{"formula": "Au2AlAsSe4", "sg": "I-4", "xc": "mBJ", "remark": "doubtful", "hole conductivity effective mass (directional harmonic mean) [m_0]": 0.562}
{"formula": "rock-salt zirconium monocarbide", "xc": "r2SCAN", "remark": "without LO-TO splitting", "top zone-centre optical mode [cm^-1]": 406, "experiment": "zone-centre TO phonon = 13 THz (zone-centre optical mode, TO and LO not distinguished)"}